DFT results

r2SCAN predicts that cubic Y₂Ir(211) surface [Fm3̄m, No. 225] has a surface energy of 1.1 J/m2.
r2SCAN predicts that triclinic Cu₂Ti₃O₇ [P1̄, No. 2] has a ΔH_f of -2.6 eV/atom.
r2SCAN predicts that PdAuRe2N4 [Pmm2] has a ΔH_f of -0.1 eV/atom.
r2SCAN predicts that Ga2BAs3 [P42/mnm] has a D_calc of 5.09 g/cc, an energy relative to competing phases of 169 meV/atom and a cohesive energy per atom of 3.59 eV/atom.